Relaxed structures from a DFT study of these cases:
- an In dangling bond (backed by two P and one O) with Si in place of the In near the interface of Al2O3 on In-terminated InP(001)
- an In dangling bond (backed by two P and one O) near the interface of Al2O3 on In-terminated InP(001)

They can include metastable forms and reference structures, such as a clean host or a free molecule. Learned potentials proposed many of the starting structures, and made any amorphous part.

A periodic cell (Al58HIn55O98P48Si, charge -2), relaxed in HSE06:
261
Lattice="11.8136 0 0 0 11.8136 0 0.3338 0.4991 31.6408" pbc="T T T"
In 0.611 0.236 0.045
In 6.42 5.695 0.026
In 11.447 6.402 0.086
In 5.428 0.737 0.221
Si 3.53 2.807 0.25
In 8.982 3.073 0.213
O 7.975 10.974 0.211
In 8.888 9.325 0.915
In 2.994 9.151 1.026
P 4.66 4.431 1.58
P 7.485 1.641 1.672
P 1.919 1.802 1.703
P 10.386 4.664 1.696
P 1.433 7.392 1.789
P 7.364 7.449 1.799
P 10.777 10.767 1.847
P 4.7 10.658 1.96
In 9.058 0.271 3.139
In 0.205 3.19 3.062
In 3.13 5.941 3.071
In 6.175 3.181 3.204
In 8.941 6.075 3.246
In 3.117 0.258 3.345
In 6.012 8.989 3.326
In 0.16 9.082 3.286
P 4.651 1.743 4.749
P 10.527 1.753 4.665
P 1.642 4.596 4.677
P 4.481 7.489 4.705
P 10.455 7.577 4.712
P 7.583 10.542 4.669
P 7.537 4.63 4.805
P 1.653 10.533 4.79
In 0.164 6.104 6.131
In 0.124 0.229 6.15
In 6.091 0.191 6.154
In 3.108 3.15 6.182
In 9.059 3.157 6.194
In 6.015 6.102 6.195
In 3.098 9.025 6.209
In 9.001 9.073 6.176
P 1.611 1.684 7.673
P 7.549 1.678 7.676
P 4.548 4.635 7.701
P 10.507 4.654 7.682
P 1.597 7.575 7.69
P 7.503 7.604 7.669
P 4.589 10.535 7.665
P 10.47 10.558 7.668
In 3.086 0.194 9.119
In 0.141 3.158 9.147
In 6.048 3.154 9.127
In 8.995 6.126 9.117
In 0.112 9.069 9.13
In 8.998 0.2 9.152
In 3.073 6.106 9.153
In 6.037 9.068 9.152
P 4.546 1.692 10.617
P 10.47 1.684 10.645
P 1.579 4.661 10.649
P 7.512 4.658 10.616
P 4.557 7.576 10.64
P 10.457 7.592 10.639
P 7.508 10.545 10.644
P 1.575 10.558 10.621
In 6.038 0.239 12.086
In 11.921 0.201 12.138
In 3.057 3.172 12.076
In 8.99 3.189 12.08
In 6.045 6.116 12.122
In 11.915 6.12 12.139
In 3.023 9.038 12.052
In 8.967 9.05 12.105
P 4.509 10.529 13.472
P 7.504 1.749 13.564
P 1.554 1.758 13.589
P 4.533 4.632 13.578
P 10.44 4.633 13.63
P 1.562 7.624 13.626
P 7.537 7.566 13.639
P 10.399 10.534 13.609
In 3.071 12.034 14.914
In 3.042 6.092 15.038
In 6.024 9.147 14.96
In 8.946 0.263 15.052
In 5.982 3.155 15.071
In 11.806 9.018 15.118
In 11.878 3.175 15.163
In 8.992 6.063 15.169
P 4.628 7.574 16.44
P 1.436 10.733 16.386
P 4.659 1.464 16.461
P 7.305 10.747 16.463
P 10.417 1.636 16.641
P 7.455 4.568 16.639
P 1.592 4.685 16.591
P 10.519 7.443 16.738
In 2.975 9.092 17.46
In 8.826 9.094 17.549
In 3.042 2.906 17.668
In 6.327 6.411 17.975
In 0.305 0.424 18.191
In 8.833 2.946 18.167
O 1.484 7.944 18.37
In 6.036 0.323 18.471
In 0.512 6.14 18.482
O 7.299 8.089 18.601
O 1.483 2.021 18.782
O 7.749 1.383 19.155
O 4.401 3.302 19.17
H 9.592 4.012 19.291
O 2.685 10.113 19.315
O 8.612 10.215 19.353
O 3.298 5.958 19.69
O 4.3 0.657 19.761
Al 1.299 8.989 19.76
O 5.626 10.237 19.807
O 0.643 4.571 19.921
Al 7.129 9.272 19.926
Al 4.53 4.803 20.023
O 6.001 5.813 19.963
O 11.412 9.336 20.016
O 11.481 11.789 20.097
Al 1.074 2.893 20.251
Al 10.072 10.64 20.348
Al 3.961 10.825 20.341
O 11.677 6.915 20.622
Al 4.339 2.208 20.764
Al 7.905 1.399 20.977
O 11.353 2.453 21
O 6.201 2.166 21.126
O 2.218 8.304 21.112
O 2.548 2.903 21.232
Al 3.012 6.774 21.171
O 9.467 0.42 21.349
Al 0.362 5.466 21.413
O 7.103 8.201 21.382
Al 6.134 6.688 21.548
Al 10.923 8.308 21.508
O 4.688 3.988 21.602
O 9.513 9.495 21.589
O 8.476 3.038 21.701
Al 11.302 0.798 21.847
O 3.136 10.62 21.991
Al 10.198 3.236 22.139
Al 6.635 3.644 22.149
O 2.029 5.616 22.141
O 4.473 6.872 22.138
O 7.237 11.929 22.14
O 4.225 1.129 22.348
O 10.846 4.865 22.425
O 1.188 0.878 22.553
Al 2.992 4.049 22.607
O 6.843 5.411 22.556
O 9.814 7.355 22.638
Al 2.102 9.232 22.643
Al 8.421 8.532 22.688
O 0.287 9.018 22.69
Al 5.893 1.027 22.846
Al 8.886 11.488 23.026
Al 2.796 12.101 23.011
O 10.784 11.408 23.205
O 10.902 2.223 23.411
O 6.434 2.63 23.58
O 1.53 3.692 23.748
Al 10.154 6.007 23.695
O 2.83 8.079 23.791
O 8.477 9.945 23.85
O 4.072 4.716 23.889
Al 0.974 2.003 23.969
Al 3.743 6.533 24.012
O 7.554 7.677 24.023
Al 11.7 10.171 24.002
O 8.739 1.079 24.159
O 1.726 10.301 24.232
Al 7.119 6.003 24.27
O 8.819 5.179 24.45
O 2.72 1.206 24.549
O 6.074 0.396 24.602
O 11.627 6.318 24.637
Al 7.243 1.703 24.829
Al 1.101 5.074 24.872
O 5.255 6.836 24.857
Al 10.184 1.621 25.121
Al 2.334 8.94 25.266
Al 8.108 8.926 25.306
O 11.975 1.417 25.41
Al 4.943 4.519 25.42
O 6.677 4.735 25.422
O 2.528 5.94 25.371
O 10.913 9.531 25.429
O 6.281 9.549 25.576
O 9.378 7.555 25.802
O 10.111 3.317 25.92
Al 8.412 4.136 25.927
Al 11.297 7.72 25.966
Al 3.614 1.379 26.088
Al 5.335 8.153 26.078
Al 6.007 11.216 26.099
O 7.753 2.491 26.244
O 4.544 2.932 26.153
O 0.985 4.218 26.414
O 1.175 8.307 26.391
O 3.655 8.716 26.374
O 9.643 0.463 26.507
O 4.491 11.805 26.758
O 8.496 9.745 26.873
Al 10.186 10.529 26.89
Al 0.675 0.962 27
O 4.412 5.308 27.012
Al 11.326 3.564 27.178
Al 2.514 5.077 27.158
O 12.031 11.151 27.197
O 2.311 1.433 27.308
O 11.061 6.553 27.324
Al 9.305 6.655 27.328
O 6.462 7.447 27.268
O 6.851 12.102 27.42
O 8.556 5.075 27.457
Al 8.342 1.292 27.646
Al 2.498 8.052 27.781
Al 4.728 3.648 27.924
O 11.439 1.966 28.009
O 1.83 6.398 28.11
O 2.982 3.78 28.341
Al 5.468 6.333 28.298
Al 7.584 8.953 28.278
O 10.673 9.563 28.424
O 4.067 7.528 28.563
O 5.965 9.702 28.578
Al 5.316 12.169 28.572
O 4.793 2.087 28.679
O 8.402 2.7 28.75
O 11.432 4.385 28.701
O 6.068 4.642 28.675
O 8.75 7.559 28.682
Al 12.05 6.07 28.836
Al 0.35 10.382 28.757
Al 2.958 1.961 28.944
Al 7.806 4.284 28.937
O 1.932 9.529 28.855
O 9.152 12.198 29.104
O 3.592 11.966 29.354
Al 10.646 1.231 29.453
Al 5.1 8.56 29.564
O 11.44 7.411 29.736
Al 9.919 8.506 29.686
O 8.355 9.658 29.775
O 11.811 11.739 29.892
O 6.038 7.101 29.97
Al 2.954 10.501 29.979
O 1.617 2.241 30.111
Al 0.451 3.603 30.108
O 6.36 12.086 30.069
Al 7.984 11.337 30.167
O 8.092 4.839 30.643
O 0.794 5.235 30.63
O 10.866 2.53 30.732
O 4.107 9.377 30.702
O 10.211 8.446 31.457
O 2.103 10.855 31.465

A periodic cell (Al58HIn55O98P48Si), relaxed in HSE06:
261
Lattice="11.8136 0 0 0 11.8136 0 0.3338 0.4991 31.6408" pbc="T T T"
In 6.29 5.602 0.035
O 7.903 10.852 0.096
In 8.975 3.106 0.186
In 11.38 6.58 0.266
In 0.308 11.69 0.313
In 6.105 0.062 0.456
In 2.969 9.089 1.007
In 8.796 9.212 0.969
P 4.457 4.476 1.476
P 1.551 1.696 1.638
P 7.459 1.784 1.745
P 10.341 4.701 1.664
P 7.261 7.429 1.78
P 1.409 7.409 1.884
P 4.586 10.638 2.044
P 10.542 10.636 2.03
In 0.092 3.187 3.099
In 3.187 5.948 3.129
In 5.928 3.314 3.165
In 8.956 0.339 3.291
In 2.977 0.382 3.295
In 8.852 6.082 3.257
In 0.111 9.046 3.423
In 5.988 8.975 3.394
P 1.581 4.613 4.648
P 4.548 1.773 4.723
P 10.433 1.813 4.732
P 7.5 10.565 4.719
P 7.427 4.636 4.774
P 10.367 7.546 4.753
P 4.417 7.553 4.761
P 1.602 10.598 4.779
In 5.985 0.23 6.177
In 11.874 0.263 6.185
In 3.022 3.183 6.196
In 8.933 3.203 6.241
In 0.109 6.087 6.16
In 5.96 6.132 6.221
In 8.943 9.086 6.219
In 3.031 9.095 6.251
P 1.549 1.712 7.685
P 7.454 1.698 7.688
P 4.484 4.656 7.693
P 10.432 4.668 7.695
P 1.532 7.601 7.677
P 7.444 7.624 7.687
P 4.521 10.579 7.693
P 10.415 10.581 7.673
In 8.944 6.155 9.145
In 11.873 9.089 9.145
In 3.022 0.234 9.156
In 8.934 0.227 9.159
In 5.975 3.187 9.152
In 11.889 3.18 9.168
In 3.018 6.138 9.154
In 5.979 9.097 9.171
P 4.493 1.721 10.632
P 10.414 1.699 10.644
P 1.529 4.687 10.639
P 7.461 4.679 10.618
P 4.506 7.596 10.636
P 10.412 7.617 10.645
P 1.522 10.576 10.625
P 7.46 10.567 10.644
In 11.873 0.222 12.145
In 5.997 0.265 12.093
In 3.006 3.206 12.084
In 8.945 3.212 12.083
In 6.001 6.143 12.127
In 11.876 6.145 12.143
In 2.982 9.061 12.056
In 8.923 9.077 12.111
P 4.476 10.547 13.466
P 1.515 1.776 13.581
P 7.471 1.768 13.561
P 4.497 4.654 13.574
P 10.407 4.65 13.62
P 1.529 7.642 13.622
P 7.502 7.587 13.634
P 10.361 10.552 13.61
In 3.044 0.245 14.904
In 3.014 6.116 15.034
In 5.993 9.169 14.955
In 8.919 0.289 15.051
In 5.952 3.178 15.062
In 11.779 9.039 15.111
In 11.85 3.197 15.153
In 8.963 6.08 15.158
P 4.641 1.48 16.447
P 4.611 7.588 16.43
P 1.42 10.745 16.373
P 7.285 10.764 16.457
P 10.402 1.657 16.632
P 7.434 4.583 16.627
P 1.572 4.698 16.579
P 10.499 7.456 16.725
In 2.962 9.108 17.443
In 8.809 9.108 17.529
In 3.036 2.93 17.652
In 6.316 6.431 17.957
In 8.825 2.974 18.147
In 0.309 0.45 18.159
In 6.037 0.343 18.448
In 0.483 6.158 18.448
O 1.485 7.947 18.364
O 7.287 8.105 18.59
O 1.49 2.035 18.778
O 7.754 1.398 19.14
O 4.403 3.314 19.16
H 9.585 4.026 19.286
O 2.685 10.122 19.305
O 8.618 10.219 19.348
O 3.329 5.978 19.683
Al 1.306 8.992 19.75
O 4.307 0.671 19.753
O 5.628 10.25 19.807
O 0.656 4.592 19.906
Al 7.126 9.287 19.91
Al 4.552 4.816 20.006
O 6.024 5.822 19.956
O 11.421 9.348 20.013
O 11.499 11.794 20.074
Al 1.088 2.917 20.239
Al 10.081 10.645 20.321
Al 3.965 10.836 20.32
O 11.694 6.941 20.625
Al 4.348 2.225 20.74
Al 7.93 1.416 20.952
O 11.38 2.462 21.017
O 6.218 2.176 21.118
O 2.234 8.319 21.109
O 2.557 2.925 21.233
Al 3.036 6.793 21.156
O 9.494 0.441 21.332
Al 0.392 5.49 21.392
O 7.122 8.222 21.375
Al 6.156 6.706 21.529
Al 10.94 8.332 21.502
O 4.712 4.006 21.59
O 9.536 9.532 21.6
O 8.499 3.052 21.696
Al 11.337 0.785 21.782
O 3.144 10.644 21.983
Al 10.222 3.249 22.14
Al 6.655 3.666 22.118
O 2.055 5.635 22.139
O 4.496 6.896 22.141
O 7.27 11.958 22.137
O 4.241 1.162 22.334
O 10.877 4.883 22.406
O 1.196 0.899 22.549
O 6.877 5.431 22.543
Al 3.016 4.068 22.595
O 9.826 7.38 22.635
Al 2.122 9.251 22.63
Al 8.433 8.558 22.671
O 0.304 9.044 22.692
Al 5.915 1.067 22.801
Al 8.914 11.513 23.004
Al 2.815 12.135 22.981
O 10.81 11.458 23.202
O 10.925 2.304 23.466
O 6.456 2.666 23.562
Al 10.197 6.018 23.655
O 1.564 3.716 23.776
O 2.845 8.094 23.789
O 8.5 9.973 23.847
O 4.093 4.745 23.875
Al 0.978 2.032 23.957
Al 3.773 6.557 23.974
O 7.56 7.7 24.017
Al 11.73 10.216 23.98
O 8.774 1.097 24.164
Al 7.184 6.008 24.238
O 1.744 10.321 24.238
O 2.742 1.223 24.53
O 8.879 5.189 24.452
O 6.093 0.429 24.578
O 11.662 6.352 24.614
Al 7.269 1.732 24.789
Al 1.13 5.098 24.876
O 5.259 6.837 24.874
Al 10.227 1.649 25.108
Al 2.357 8.963 25.253
Al 8.128 8.957 25.282
O 12.014 1.447 25.435
Al 4.979 4.578 25.395
O 6.724 4.768 25.415
O 2.563 5.946 25.399
O 10.96 9.582 25.43
O 6.315 9.566 25.585
O 9.401 7.595 25.753
Al 8.444 4.136 25.911
Al 11.316 7.774 25.884
Al 3.664 1.4 26.034
O 10.143 3.319 25.999
O 4.577 2.97 26.123
Al 5.36 8.166 26.062
Al 6.039 11.245 26.053
O 7.762 2.499 26.232
O 1.202 8.317 26.389
O 3.684 8.753 26.367
O 9.7 0.493 26.51
O 0.98 4.293 26.464
O 4.535 11.828 26.737
O 8.545 9.736 26.884
Al 10.221 10.536 26.897
Al 0.714 0.998 27.012
O 4.461 5.334 27.021
Al 11.353 3.618 27.245
Al 2.573 5.098 27.15
O 11.05 6.58 27.231
Al 9.284 6.659 27.241
O 2.364 1.427 27.285
O 6.517 7.468 27.26
O 12.008 11.213 27.289
O 8.611 5.06 27.445
O 6.899 12.083 27.406
Al 8.376 1.299 27.584
Al 2.556 8.091 27.757
Al 4.79 3.647 27.883
O 11.57 2.042 28.134
O 1.875 6.429 28.135
Al 7.602 8.873 28.234
O 3.043 3.772 28.321
Al 5.517 6.33 28.284
O 10.771 9.455 28.427
O 4.113 7.55 28.541
Al 5.369 12.152 28.539
O 4.878 2.075 28.633
O 6.132 4.628 28.634
Al 12.03 6.174 28.6
O 6.034 9.7 28.618
O 8.534 2.68 28.733
O 8.8 7.498 28.653
O 11.585 4.471 28.821
Al 0.372 10.381 28.804
Al 3.083 1.896 28.876
Al 7.856 4.254 28.918
O 1.958 9.536 28.866
O 9.177 12.116 29.025
O 3.658 11.941 29.322
Al 10.612 1.19 29.438
Al 5.139 8.554 29.572
Al 9.943 8.45 29.664
O 8.41 9.555 29.738
O 11.42 7.131 29.872
O 6.069 7.084 29.95
Al 2.987 10.512 29.985
Al 8.003 11.217 29.99
O 11.773 11.72 29.96
O 6.419 12.043 30.038
O 1.833 2.232 30.149
Al 0.418 3.382 30.064
O 8.073 4.811 30.628
O 10.822 2.457 30.715
O 4.143 9.382 30.711
O 1.332 4.413 31.167
Si 2.699 3.438 31.29
O 10.347 8.618 31.402
O 2.082 10.803 31.455
